Within GGA-PBEsol, tetragonal Nb2AgCu (P4mm, no. 99) is found to have a volume per atom of 16.1 Å³ per atom.
tetragonal BaMnSb2 (I4/mmm, no. 139) ((100) in-plane biaxial strain of +1.2%) was studied in DFT-LDA, where its total magnetic moment per atom equals 0.00 μB/atom.
Within r²SCAN, Li2In (Cmcm) is found to have a volume per atom of 18.6 Å³ per atom.
Ga2AlAs3 (Imm2) (+3% uniaxial strain along [010]) was studied in PET-OMAD-S (machine-learned potential), where its lowest zone-centre optic mode frequency (negative when imaginary) equals 73.12 cm⁻¹.
Sr2H2ClBr (P4mm) was studied in PW91, where its calculated bandgap energy equals 4.08 eV.
HfTi3O8 (Immm) was studied in GFN1-xTB (tight binding), where its volume per atom equals 9.7 Å³ per atom.
Within PBE+D3(BJ), Mo3ReS5Se3 (Cm) (+1.2% biaxial strain in the (100) plane) is found to have a D(E) averaged from about 0.4 eV below to about 0.4 eV above EF of 0.258 states/eV per atom, a strain-induced change in total energy of 3.290 meV/atom and a half-trace of the in-plane stress tensor (compression negative) of 2.437 GPa.
NaMgAlSe3 (C2/c) was studied in r²SCAN (remark: doubtful), where its harmonic mean of the directional hole effective masses equals 0.737 m_e.
Within HSE, ScGe2SbTe5 (P3m1) (-1% biaxial strain in the (0001) plane) is found to have a calculated lowest direct band-gap energy E_dir of 0.665 eV.
4H-germanium ((0001) plane strained biaxially by +2.25%, remaining dimensions unchanged) was studied in DFT-LDA (remark: without LO-TO splitting), where its highest optical phonon frequency at Γ equals 282 cm⁻¹. Experimentally, unstrained Ge (diamond, Fd-3m) has a highest zone-centre phonon of 300.6 cm⁻¹ (Raman).
monoclinic Zr2V2WRe (C2/m, no. 12) was studied in PBE+rVV10L, where its D(E) averaged from about 0.2 eV below to about 0.2 eV above EF equals 0.803 states/eV per atom.
ScAlN2 (R3m) was studied in PET-MAD-S 1.6 (machine-learned potential), where its formation energy from the elements equals -1.64 eV/atom.
Within DFT-LDA, an atomically thin sheet of LiBiBr4 (under an in-plane biaxial strain of +1%) (remark: doubtful) is found to have a harmonic mean of the directional hole effective masses of 1.249 m_e.
Within GGA-PBE, trigonal ordered Cd0.5Zn0.5O (P3m1, no. 156) is found to have a formation energy from the elements of -1.24 eV/atom.
monoclinic In2NSb (Cm, no. 8) (-3.6% strain applied along the [100] axis) was studied in r²SCAN, where its calculated bandgap energy equals 0.00 eV.
Within GGA-PBEsol, a sheet of SrBrI is found to have a nearest-neighbor distance averaged over all atoms of 3.117 Å, a thickness between the outermost atoms of 3.341 Å, an a-axis lattice constant of 4.617 Å and a mean distance between the strontium site and the 6 closest atoms of 3.150 Å.